{"formula": "Ba8Mn8O21", "sg": "Pm", "xc": "r2SCAN+U", "modulus of rigidity [GPa]": 63, "elastic modulus [GPa]": 158}
{"formula": "Ge4Mn4YZr", "sg": "P4/mmm", "xc": "r2SCAN meta-GGA", "modulus of rigidity [GPa]": 49, "elastic modulus [GPa]": 125}